{"formula": "P42/nmc-phase ZrO₂(100) slab between two Si-terminated CoSi₂(001) contacts held at the same potential", "case": "8 cation planes thick, clamped to the polar phase's lattice, pseudocubic indices, fourfold axis in the plane along the polar phase's long axis, fluorite-type CoSi2 strained to fit the film, abrupt single-domain model", "xc": "LDA on r2SCAN+rVV10 geometries", "remark": "not checked against measurements; the film's middle turned polar", "energy relative to the same capacitor with the film in the polar phase [meV per formula unit]": 4}
{"formula": "NbOI₂-structured monolayer NbOCl₂", "case": "optimized after seeding polar displacements", "xc": "LDA", "remark": "not checked against measurements", "valence band edge Ev relative to the vacuum above the top surface [eV]": -6.114, "CB edge position vs. top vacuum level [eV]": -5.471}
{"formula": "gaseous SiH2Br", "case": "name: bromosilyl radical", "xc": "r2SCAN-D4//ωB97X-D3(BJ)", "remark": "not checked against measurements", "vertical ionization potential [eV]": 8.80, "vertical electron affinity [eV]": 1.09, "adiabatic EA [eV]": 1.83, "negative-ion vertical detachment energy [eV]": 2.43}
{"formula": "model native oxide of Cu: Cu₂O(100), bridging OH coverage 5.6 per nm²", "case": "reaction O-H* + Hf(MeCp)2Me(OMe) → O-Hf(MeCp)2(OMe)* + CH4 (Hf(MeCp)2Me(OMe) = methoxo(methyl)bis(methylcyclopentadienyl)hafnium), supercell area of 1.43 nm²", "xc": "HSE06-D3(BJ)//r2SCAN+rVV10", "remark": "not checked against measurements", "reaction energy before product desorption, relative to the separated reactants [eV]": -2.69, "ΔE, separated reactants → separated products [eV]": -2.45, "ΔE_des (gaseous product) [eV]": 0.24}
{"formula": "diamond cubic Si", "sg": "Fd3̄m", "case": "O interstitial (Oᵢ), charge 0, atom: Si with 1 O at 1.61 Å and 3 Si at 2.33 Å, 1.6 Å from the defect", "xc": "PBEsol ΔSCF on r2SCAN geometries", "remark": "such values missed their lab check; one k-point can split like atoms by about 0.3 eV; the frozen core may make Si's shifts 10 to 20% too large; r2SCAN's shift here is over 25% off that measured for like bonds", "change in silicon 2p binding energy from its perfect-crystal value [eV]": 0.50}
{"formula": "H2O adsorbed on bare Nb(110)", "case": "coverage 0.81 per nm², intact", "xc": "RPBE", "remark": "the same calculation in r2SCAN+rVV10 missed its lab check; at best metastable, as a reacted form is lower in r2SCAN+rVV10", "ΔE_ads (negative means binding) [eV]": -0.27}
{"formula": "the reaction hfac* + HI* → Hhfac* + I* on Rh(111)", "case": "Hhfac: hexafluoroacetylacetone (enol), hfac: hexafluoroacetylacetonate", "xc": "harmonic transition-state theory on rev-vdW-DF2", "remark": "this method missed its lab check on barriers", "log10 of the reverse rate constant in s⁻¹ at 300 °C, per site at unit coverages": -1.7}
{"formula": "wurtzite ZnO", "case": "Na substituting for Zn (Na_Zn), in the q = -1 charge state", "xc": "PBEsol", "d(Na–O) for the 3 closest O atoms [angstrom]": 2.16, "Na–O stretching force constant for the 3 nearest O neighbors [eV/Å²]": 3.9, "separation between sodium and its 4th closest neighboring oxygen atom [angstrom]": 2.19, "Na–O stretching force constant for the 4th nearest O atom [eV/Å²]": 3.3}
{"formula": "rutile TiO₂", "case": "Ru interstitial (Ruᵢ)", "xc": "DD-RSH-CAM", "remark": "a lower state may be missing; less sure for a partly filled d or f shell; an unsure finite-size correction; this method missed its lab check", "transition level (6+/5+) above Ev [eV]": 0.65, "transition level (6+/5+) below Ec [eV]": 3.43}
{"formula": "bixbyite In₂O₃", "case": "Ca substituting for In (Ca_In), charge 0, spin 1/2, on the In site with 6 O at a mean 2.18 Å, about C1 symmetry, nucleus: Ca with 6 O at 2.27 to 2.42 Å, part of the defect, 2.42 Å from the atom with the most spin", "xc": "PBEsol on HSE06 geometries", "remark": "a lower, rearranged state exists", "⁴³Ca nuclear quadrupole coupling constant [MHz]": -3.82, "atomic spin population (Voronoi partitioning) [electrons]": -0.002}
{"formula": "SiO2 on relaxed Si0.75Ge0.25(001)", "case": "mean line of the regular Ge atoms inside the Si0.75Ge0.25 in a stack", "xc": "PBEsol on HSE06 geometries", "remark": "one small model of the interface; the alloy is an ordered stand-in", "standard deviation of per-atom Ge 2p shifts in the initial-state approximation [eV]": 0.03}
{"formula": "disordered RuO₂ layer on Ru(0001), with 3.8 OH per nm² (a model of ruthenium's native oxide)", "case": "reaction O-[C3H9Si]* + Ru(EtCp)2 → O-Ru(EtCp)* + [C3H9Si]EtCp (Ru(EtCp)2 = bis(ethylcyclopentadienyl)ruthenium) at a full inhibitor layer of (dimethylamino)trimethylsilane (bound by SiMe3(NMe2) + H* → SiC3H9* + C2H7N; 2.5 per nm²), less one molecule per cell,, surface cell area 1.57 nm², p = 10 Pa", "xc": "transition-state theory on r2SCAN+rVV10", "remark": "not checked against measurements; a structure isn't fully relaxed; from a constrained structure, not a true saddle; one patch of a glass that a learned potential made; other bonds change too; with estimated vibrations", "base-10 logarithm of the Arrhenius A factor for reaction from the adsorbed precursor state in s⁻¹ at 250 °C": 12.6, "lg(k/s⁻¹) for the reaction starting from the adsorbed state, 250 °C": -23.0}
{"formula": "fragmentation of gaseous CH₂CHO into HCO and CH₂⁻ upon electron capture", "case": "parent molecule: vinoxy radical", "xc": "CCSD(T)//ωB97X-D3(BJ)", "remark": "not checked against measurements", "reaction threshold energy from thermochemistry at 0 K [eV]": 3.55}
{"formula": "amorphous In-Zn oxide (In:Zn = 2:1)", "case": "O atom (bonded to 3 In at 2.09 to 2.14 Å), defect-free, quenched sample 1", "xc": "r2SCAN with semicore states", "remark": "such values missed their lab check; a learned potential made the glass", "electric quadrupole coupling constant C_Q of the O-17 nucleus [MHz]": 4.05}
{"formula": "LaRhIn₅", "sg": "P4/mmm", "case": "geometry optimized at the r²SCAN level", "xc": "HSE06 + Boltzmann transport with a constant relaxation time", "remark": "the same calculation in r2SCAN missed its lab check on Hall coefficients for a constant mean free path", "ordinary low-field Hall coefficient RH for B ∥ a at 295 K (negative for electrons) [×10⁻¹⁰ m³/C]": 2.54, "ordinary weak-field Hall coefficient at 295 K with the field along the c axis (negative for electron-like carriers) [×10⁻¹⁰ m³/C]": -3.08, "orientationally averaged weak-field ordinary Hall coefficient at 295 K [×10⁻¹⁰ m³/C]": 0.665}
{"formula": "Ge(100)-2×1:H, with a single H on every dimer atom", "case": "reaction Ge-H* + BCl3 → Ge-BCl2* + HCl, surface cell area 1.28 nm², p = 10 Pa", "xc": "transition-state theory on optB88-vdW//r2SCAN+rVV10", "remark": "r2SCAN+rVV10 missed its lab check on sticking probabilities; with estimated vibrations", "lg(k/s⁻¹) for the reaction starting from the adsorbed state, 250 °C": -0.1}
{"formula": "anatase TiO₂ co-doped with 1 Pb on Ti and 2 F on O sites per 8 formula units", "case": "most stable configuration found, fully relaxed cell", "xc": "r2SCAN+rVV10", "remark": "this method missed its lab check; these methods wrongly put other TiO2 phases below rutile", "energy difference ΔE relative to the rutile structure [meV per formula unit]": -123.2}
{"formula": "gaseous BF3(SMe2)", "case": "name: (dimethyl sulfide)trifluoroboron", "xc": "binary-encounter-Bethe (BEB) theory on Hartree-Fock orbitals with an ωB97M-V threshold", "remark": "not checked against measurements", "electron-impact total ionization cross section (TICS) at 100 eV [Å²]": 12.3, "electron-impact total ionization cross section (TICS) at 200 eV [Å²]": 10.5, "electron-impact total ionization cross section (TICS) at 500 eV [Å²]": 6.57, "electron-impact total ionization cross section (TICS) at 1000 eV [Å²]": 4.09}
{"formula": "gas-phase dissociation SH(NMe2)⁺ → SH⁺ + NMe2", "xc": "ωB97M-V//ωB97X-D3(BJ)", "remark": "not checked against measurements", "fragmentation energy at 0 K [eV]": 5.15}
{"formula": "the gas-phase dissociation Hf(NMe2)3(OH) → Hf(NMe2)2(OH) + NMe2", "xc": "ωB97M-V//ωB97X-D3(BJ)", "remark": "not checked against measurements", "bond dissociation energy at 0 K [eV]": 4.12}
{"formula": "amorphous oxide with a metal composition of In:Ga:Zn = 4:2:3", "case": "In atom (bonded to 5 O at 2.07 to 2.19 Å), sample 5, generated by quenching, no defect introduced", "xc": "HSE06 on r2SCAN geometries", "remark": "such values missed their lab check, which had only other elements; a learned potential made the glass", "¹¹⁵In NMR quadrupolar coupling parameter C_Q [MHz]": 108}
{"formula": "gas-phase reaction SiH₃N(CH₃)₂ + Al(C₂H₅)₃ → SiH₂(CH₂CH₃)(N(CH₃)₂) + AlH(C₂H₅)₂", "xc": "PBE0-D3(BJ)//ωB97X-D3(BJ)", "remark": "not checked against measurements", "enthalpy change from reactants to products at 298 K [kJ mol⁻¹]": -11.0}
{"formula": "HfF₄(100) with a single HfF₄ unit added", "case": "reaction Hf* + 4 F* + 4 SiCl4(g) → HfCl4(g) + 4 SiFCl3(g) at the added Hf atom (originally bonded to 6 F), cell area 1.52 nm²", "xc": "rev-vdW-DF2//r2SCAN+rVV10", "remark": "r2SCAN+rVV10 missed its lab check on which materials etch", "ΔE_overall per atom removed [eV]": 0.31}
{"formula": "monoclinic Ga₂O₃", "case": "Ni interstitial (Niᵢ)", "xc": "HSE06", "remark": "a lower state may be missing; a further charge may be stable; the carriers may be the host's own; a charge may not be stable; this method missed its lab check", "q_max (stable charge states) [e]": 4}